compound & theory & highest phonon frequency [cm-1] & mean phonon frequency [cm-1] & Debye temperature of the mean phonon frequency [K] & widest phonon gap [cm-1] & zero point energy [meV/atom] & isochoric specific heat at 298 K [J/(g K)] \\
\hline
cubic In$_{2}$Ge$_{2}$O$_{7}$ & r2SCAN & 845 & 385 & 738 & 0 & 71.6 & 0.415 \\